First-principles data

GGA-PBEsol gives wurtzite AlN doped with 25% Y on the cation sites (stress-free, one quasi-random Al36Y12N48 cell) (remark: not checked against measurements) an a-axis lattice parameter of 3.289 Å and a unit-cell edge c of 5.110 Å. r2SCAN ΔSCF on r2SCAN+rVV10 geometries predicts that a surface Ir atom (bonded to O and 9 Ir, and to Cl of the adsorbate; 1.2 Å below the adsorbate-free surface's top heavy atom; one of 3 alike) beside reacted ClF3 (split into Cl (on Ir) and 3 × F (on Ir)) on Ir(111) with one fcc-bound O atom per four top-layer Ir atoms (2×2 periodicity) (coverage 0.98 per nm²) (remark: its lab check passed, but had no case like this; other products may be lower) has an Ir 4f7/2 binding energy (referenced to the Fermi level, calibrated to one measured line) of 60.81 eV, an Ir 4f7/2 core-level shift with respect to the substrate line of 0.00 eV, an Ir 4f7/2 XPS shift due to initial-state effects, measured from the substrate's own peak of -0.03 eV and a final-state (screening) contribution to the Ir 4f7/2 binding energy shift from the substrate line of 0.03 eV. HSE06 ΔSCF on r2SCAN geometries gives a Sn atom occupying an In lattice site neighboring a vacancy on the In sublattice in bixbyite indium oxide (space group Ia-3) (charge -2, on the In site with 6 O at 2.18 Å and the In site with 6 O at 2.13 to 2.23 Å, atom: O with 1 Sn at 2.01 Å and 2 In at 2.08 to 2.19 Å, 2.0 Å from the defect) (remark: such values missed their lab check) an O 1s BE shift vs. pristine crystal of -0.98 eV. r2SCAN+rVV10 gives the reaction Sr-O + H2O → Sr-OH + H-O of one molecule with one Sr-O bond in glassy SrTiO3 (at one 2.63 Å bond picked for a low transition state, with the attacked Sr bonded to 7 O, and the leaving O to 1 Ti and 3 Sr at angles of 90°, 118° and 145° to the bond) (remark: a learned potential made the glass; other bonds change too; the attacked bond doesn't fully break) a ZPE correction to the TS energy (relative to the gas-phase molecule and the empty glass) of 0.00 eV and a ZPE-corrected minus uncorrected reaction energy (both measured from the free gas and the empty glass) of 0.08 eV. rev-vdW-DF2 predicts that adsorbed CH2CH on Mo(321) (remark: some starts fell apart, so it may be short-lived) has a shortest adsorbate-to-substrate C–Mo bond distance of 2.15 Å, a shortest adsorbate-to-substrate H–Mo bond distance of 2.02 Å, a d_max(C-H) within the adsorbate of 1.16 Å and a C–C bond length in the adsorbate of 1.49 Å. PBE0-D3(BJ)/SMD//B3LYP-D4 gives the aqueous oxidation of the Si-Si bond of Si(SiH3)(OH)2-SiH3 (a cluster model of silicon) by H2O2 with H3O⁺ (3 further explicit waters, etchant at 1 mol/L, its parts already together, multistep oxidation) (remark: this method missed its lab check; in ωB97M-V/SMD it lies below a neighboring minimum, so is no barrier from that side) a first transition-state free energy with respect to infinitely separated reactants (silicon–oxygen bond formation and hydrogen transfer, 25 °C) of 41.6 kJ/mol. RPBE//r2SCAN+rVV10 gives the reaction H2O(g) → O(surface) + H2(g) on H/Si0.5Ge0.5(100)-(2×1) (one H per dimer atom) + 3.3 O(ads) per nm² (1.23 nm² cell) (remark: r2SCAN+rVV10 missed its lab check on metals; a rebuilt layer, which a real surface needn't reach; one random arrangement of the alloy) an integral reaction energy at this coverage, averaged from zero coverage of -0.80 eV. r²SCAN gives an O atom (bonded to 1 In, 1 Ga and 1 Zn at 1.84 to 2.22 Å) in non-crystalline InGaZnO4 formed by cooling at 3 kelvin per picosecond (defect-free, quenched sample 3) (remark: such values missed their lab check; a learned potential made the glass) a C_Q(¹⁷O) of -2.85 MHz and an electric field gradient asymmetry parameter of 0.63. binary-encounter-Bethe (BEB) theory on Hartree-Fock orbitals with an ωB97M-V threshold gives gaseous Pd(CO) (name: carbonylpalladium) (remark: not checked against measurements; Hartree-Fock's electronic state may differ from DFT's) a maximum total ionisation cross section by electron impact of 8.85 Å² and an incident electron energy at maximum ionization cross section of 86 eV. transition-state theory on HSE06-D3(BJ) on r2SCAN+rVV10 geometries predicts that a single Ar atom interacting with a perfect free-standing monolayer of 1H-MoS2 (remark: not checked against measurements; rough, by a factor of ten or more; no tunnelling) has a log10 of the through-sheet barrier-crossing rate (s⁻¹ per pore, from the gas phase at 1 bar, 25 °C) of -221.6 and a log10 of the through-sheet barrier-crossing rate (s⁻¹ per pore, from the gas phase at 1 bar, 400 °C) of -95.1. RPBE on r2SCAN geometries gives Ag at an interstitial site in tantalum nitride (space group P-6m2) (remark: not checked against measurements; a lower, disordered structure isn't counted; it pushes an atom of N off its site) an Ag defect formation energy (reference: elemental bulk Ag) of 13.63 eV. r2SCAN on PBEsol geometries predicts that Li randomly substituted for Al in LiAl3 (space group Pm-3m) (5.8 per 100 lattice sites, or 8% of the Al sites) has a g(EF), electronic density of states per atom at the Fermi level of 0.31 states/(eV atom). ωB97M-V/SMD//B3LYP-D4 predicts that the second transition state in the aqueous oxidation of the Si-Si bond of Si(OH)-Si across the dimer of a nine-atom cage cut from Si(100) and capped with H (a cluster model of silicon) by peracetic acid (3 further explicit waters, etchant at 1 mol/L, multistep oxidation; at this point: Si-O forms, Si-Si breaks and O-O breaks) has a Wiberg bond index of the Si–Si bond to the leaving group of 0.76, a charge of the central Si in Knizia's intrinsic atomic orbital scheme of 0.78 e and an IAO charge q(Si) of the leaving atom of -0.01 e. HSE predicts that interstitial F in monoclinic HfO2 (space group P21/c) (net spin 2 μB at charge +1 and 1 μB at charge 0, in a metastable form at charge 0) (remark: the same atoms are lower as another defect; such energies were too low in their lab check) has a vertical emission energy for radiative capture of an electron by the defect in charge state +1 of 3.58 eV. transition-state theory on optB88-vdW//r2SCAN+rVV10 gives the reaction [C5H9O2]* + MoCl5 → Cl* + [C5H9O2]MoCl4* at a full inhibitor layer of pivalic acid (bound by tBuCOOH → C5H9O2* + ½ H2; 3.9 per nm²), less one molecule per cell, on bare TiN(100) surface (1.78 nm² cell, gas at 10 Pa) (remark: not checked against measurements; each molecule is taken to wait as the bound ion; from a constrained structure, not a true saddle; the adsorbed precursor is ionized, so this holds only at about one per cell; the final products' energy is unknown; with estimated vibrations) a log10 of the net rate per site in s⁻¹ at 250 °C, ignoring competing reactions of -16.4, a log10 of the net rate per site in s⁻¹ at 400 °C, ignoring competing reactions of -12.6 and a log10 of the net rate per site in s⁻¹ at 550 °C, ignoring competing reactions of -10.7. HSE06-D3(BJ)//r2SCAN+rVV10 gives the etch step (*O)3SiF + ClF3(g) → (*O)2SiF2 + *OClF2 (ClF3 breaking the Si-O back bond) on OH-terminated amorphous SiO2 (4.1 OH nm⁻²) (at the Si that starts bonded to F at 1.59, O at 1.60, O at 1.61 and O at 1.63 Å, whose 1.63 Å bond breaks, 1.45 nm² cell) (remark: r2SCAN+rVV10 missed its lab check on barriers; a lower path may exist; one patch of a glass that a learned potential made; one site of one small amorphous model; the reference surface relaxed to a lower form; the surface is metastable, as it has a lower form) a forward barrier from the adsorbed state of 1.01 eV, an E(TS) − E(separated reactants) of 0.44 eV, a reverse activation energy of 1.64 eV and an overall reaction barrier, taken as the greatest climb from any state to one after it of 1.01 eV.